| compound | case | method | remark | log10 of the uptake rate on nitrided Si over that on SiOCH (150 °C) |
|---|---|---|---|---|
| Si(100)-(2×1), with one NH2 and one H on each dimer, and every NH2 on the same side of the row versus methylated amorphous SiO2 (a model of SiOCH), with 2.8 Si-CH3 and 1.4 OH per nm² | initial uptake of tricarbonyl(2,3-dimethylbutadiene)ruthenium with no inhibitor, gas-phase precursor at a pressure of 10 Pa | transition-state theory on HSE06-D3(BJ)//r2SCAN+rVV10 (no better than guessing on published processes) | r2SCAN+rVV10 missed its lab check on sticking probabilities; first steps on ideal surfaces, not a film's selectivity; one patch of a glass that a learned potential made; the slab may have a lower form; this approach missed its lab check on selectivity; uptake on SiOCH may be too low | -3.1 |